Computed values

Crystal; Case; Theory; Remark; Result
wet-etch step in which aqueous H₃O⁺ hydrolyzes the Si-C bond of a Si(CH₂SiH₃)₂(OH)-CH₂SiH₃ cluster representing SiC or SiCO; reactants plus 3 explicit H2O, etchant conc. 1 M, dissociative mechanism; ωB97M-V/SMD//B3LYP-D4; "this method missed its lab check; probably too high, as the hydronium must stay beside the bond"; "Gibbs free energy of the reactant complex relative to the separated reactants at 25 °C 25.3 kJ/mol; ΔG(TS1) vs. separated reactants (H transfer, 25 °C) 156.3 kJ/mol; IM1 Gibbs energy minus the sum of the isolated reactant Gibbs energies (bond unbroken, T = 25 °C) 130.2 kJ/mol; ΔG(INT2) vs. separated reactants (bond broken, site left vacant, 25 °C) 122.5 kJ/mol; Gibbs energy of the third intermediate relative to the separated reactants (with the bond broken and nothing in its place, 25 °C) 113.2 kJ/mol; Gibbs free energy change from the separated reactants to the product complex at 25 °C -50.8 kJ/mol"
bare amorphous InGaZnO4; etch step SF4(g) → F (on 1 Ga) + SF3 (on 1 O) (SF4 breaking its S-F bond), 1.16 nm² cell; r2SCAN+rVV10; "not checked against measurements; no saddle was found; one patch of a glass that a learned potential made; the barrier from the intact adsorbed state is unknown"; forward barrier from the starting geometry of the path 0.00 eV
the reaction Ti(C2H4)Br3* → TiBr3* + C2H4* on Al-terminated Al3Ti(110); -; harmonic transition-state theory on rev-vdW-DF2; this method missed its lab check on barriers; "log10 k_fwd (s⁻¹) at 200 °C 7.7; log10 k_fwd (s⁻¹) at 300 °C 8.7; log10 k_fwd (s⁻¹) at 400 °C 9.4"
α-cristobalite SiO2(101) with 4.9 single silanols per nm²; "etch step (*NH)(*O)2SiF + CH3F(g) → (*O)2SiF2···*NH(CH3) (CH3F adding across the Si-N back bond; NH in place of one of the site's O neighbours), 1.63 nm² cell"; rev-vdW-DF2//r2SCAN+rVV10; not checked against measurements; "adsorption energy E_ads prior to reaction, with negative values for exothermic adsorption -0.30 eV; product energy with respect to the separated reactants -0.38 eV"
gas-phase reaction Ti(N(CH3)2)3Cp → Ti(CH3NCH2)(N(CH3)2)Cp + HN(CH3)2; -; CCSD(T)//PBE0-D3(BJ); "the same calculation in ωB97M-V missed its lab check on main-group barriers; the saddle lies below the separated products"; activation enthalpy of an individual reaction step at 298 K 120.0 kJ/mol
V_N near the Si₃N₄/GaN interface on the polar faces of GaN; interface 1 between GaN (Ga face, (0001)) and amorphous Si₃N₄, 1.5 Å into the Si₃N₄, mixed site with 1 Ga and 2 Si neighbours; TASK; "one site in one model; the defect moves or rebonds away from this site; the same calculation in HSE06 missed its lab check"; effective Hubbard correlation energy U of the defect at charge 0 -0.77 eV
interstitial H near the interface of Si3N4 on the polar faces of Al0.25Ga0.75N; 5.0 Å into the amorphous Si3N4 from interface 1, the metal face, (0001), of Al0.25Ga0.75N against Si3N4, bonded to 1 N at charge +1, bonded to 1 Si at charge -1; r2SCAN; "one site in one model; shallow levels aren't counted; its depth differs with its charge"; "stable charge state q at EF = EV (Al₀.₂₅Ga₀.₇₅N) 1 e; stable charge state for the Fermi level at the Al₀.₂₅Ga₀.₇₅N conduction band minimum -1 e"
(La, Cl) co-doped rutile TiO₂ with 2 La replacing Ti and 2 Cl replacing O in 8 formula units; energetically preferred among sampled configurations, mechanically free, P1 structure; r2SCAN+rVV10; "not checked against measurements; the rutile cell is probably only metastable; the rutile cell is partly reconstructed"; "effective coordination number of La 5.2; maximum displacement of lanthanum atoms from their ideal sites 0.83 Å; maximum displacement of oxygen atoms from their ideal sites 0.72 Å; maximum displacement of chlorine atoms from their ideal sites 0.36 Å"